When Co₂Si (cobalt silicide) (space group P6̄2m, hexagonal) is calculated with r2SCAN meta-GGA, the net magnetic moment is 0.68 μB/atom.

We ran DFT (PBEsol) on Ca2PtFeN (space group P4/mmm) and found that its net magnetic moment is 0.20 μB/atom.

We ran mBEEF on Er₂SbSe (space group R3̄m, rhombohedral) and found that its net magnetic moment is 1.25 μB/atom.

When the Zr-Fe-Au compound ZrFe₄Au (space group F4̄3m, cubic) (-1.5% biaxial strain in the (001) plane, other dimensions held) is calculated with DFT (PBEsol), the net magnetic moment is 1.20 μB/atom.

We ran DFT (PBEsol) on BaCrF6 (space group R-3m) (+0.5% biaxial strain in the (0001) plane) and found that its net magnetic moment is 0.25 μB/atom.

When the Na-Ir-Ni compound Na₂IrNi (space group R3m, rhombohedral) is calculated with DFT-LDA, the net magnetic moment is 0.25 μB/atom.

We ran DFT (PBEsol) on EuCuGe3 (space group I4mm) and found that its net magnetic moment is 1.38 μB/atom.

When AgMnInS3 (space group P1) (+1% biaxial strain in the (001) plane) is calculated with r2SCAN meta-GGA, the net magnetic moment is 0.00 μB/atom.

We ran r2SCAN meta-GGA on Ti5Cu3 (space group P-4m2) and found that its net magnetic moment is 0.29 μB/atom.

When the Fe-Ga compound Fe₇Ga (space group I4/mmm, tetragonal) is calculated with PBEsol+SOC, the net magnetic moment is 2.04 μB/atom.

We ran MS-B86bl on BaMn2Sb2 (space group I4/mmm) (remark: not the ground state) and found that its net magnetic moment is 1.59 μB/atom.

We ran HSE06 hybrid DFT on the Co-Pd-Ni compound CoPdNi₄ (space group Cmmm, orthorhombic) (+0.75% biaxial strain in the (001) plane) (remark: doubtful: the cell isn't fully relaxed) and found that its net magnetic moment is 0.98 μB/atom.

We ran WC on MnCr₂Se₄ (manganese chromium selenide) (space group P1̄, triclinic) and found that its net magnetic moment is 0.00 μB/atom.

Experiment gives unstrained MnB (Pnma) a saturation moment per atom of 0.96 μB (0 K). When FeB-type MnB (-2% biaxial strain in the (100) plane) is calculated with DFT (PBEsol), the net magnetic moment is 0.84 μB/atom.

We ran WC on LiRh2NiC (space group P4/mmm) (on the lattice of MgRh2NiC) and found that its net magnetic moment is 0.00 μB/atom.

Experiment gives FePd3 (Cu3Au type, Pm-3m) at ambient pressure a saturation moment per atom of 1.1 μB (atomically ordered, low temperature). When L12 FePd3 (space group Pm-3m) (at 7.5 GPa) is calculated with r²SCAN+rVV10, the net magnetic moment is 1.10 μB/atom.

We ran DFT-LDA on the Mn-Ga compound MnGa (space group P2₁3, cubic) (at 10 GPa) and found that its net magnetic moment is 1.01 μB/atom.

We ran TASK on the Fe-Co-Pd compound FeCo₄Pd (space group P3m1, trigonal) and found that its net magnetic moment is 1.79 μB/atom.

We ran PBEsol+SOC on Fe2AlGe (space group P4/mmm) and found that its net magnetic moment is 0.04 μB/atom.

We ran HSE06 hybrid DFT on Hf₃VP₄ (hafnium vanadium phosphide) (space group P3m1, trigonal) and found that its net magnetic moment is 0.26 μB/atom.

When the Cr-Pt-Pd-Cu compound CrPtPdCu (space group F222, orthorhombic) is calculated with optPBE-vdW, the net magnetic moment is 0.71 μB/atom.

We ran DFT-LDA on Mn₃PdC (manganese palladium carbide) (space group Pm3̄m, cubic) (remark: not the ground state) and found that its net magnetic moment is 0.00 μB/atom.

When the Mn-Co-Ni-Tl compound MnCoNiTl (space group F4̄3m, cubic) (on the lattice of MnCoNiSn) is calculated with LDA+SOC, the net magnetic moment is 1.21 μB/atom.

We ran DFT (PBEsol) on NiRe₂O₈ (nickel rhenium oxide) (space group P3̄m1, trigonal) (+1% biaxial strain in the (0001) plane) and found that its net magnetic moment is 0.18 μB/atom.